Computed values

InGaSc2Al4O12 (space group P-1, no. 2) by RPBE (remark: doubtful: it includes the strain energy of another functional's geometry) => ΔE_mix vs. P21/c InScAl2O6 and P21/c GaScAl2O6 7.713 meV atom⁻¹